First-principles data

Crystal; Symmetry; Theory; Result
Rb2PbCeSe4; P2/m; r²SCAN+rVV10; splitting of the top two valence bands 0.50 eV
La-Mg-Cu-Al compound La₂Mg₃Cu₂Al; Cm, monoclinic; r²SCAN; "spectral reflectance R(λ) at 450 nm 66 %; spectral reflectance R(λ) at 550 nm 67 %; spectral reflectance R(λ) at 633 nm 64 %; spectral reflectance R(λ) at 650 nm 65 %"
Mn2PtAl; I-4m2; r²SCAN with spin–orbit coupling; "orbital magnetic moment of platinum with spins along the b axis 0.023 μ_B; m_orb(Pt) for M ∥ [1 0 0.29] 0.026 μ_B"
Nd₄N₂Se₃; C2/c, monoclinic; r²SCAN; "nearest-neighbour bond length d(Nd–N) 2.32 Å; nearest-neighbour bond length d(Nd–Se) 3.01 Å"